Calculated properties

## Ti4TaSiGe6 (P2, No. 3)
LAK results
remark: doubtful: the cell and its end members may not have kept one structure
mixing energy relative to Ti2SiGe3 and Ti2TaGe3 in the P2/c structure: -13.05 meV/atom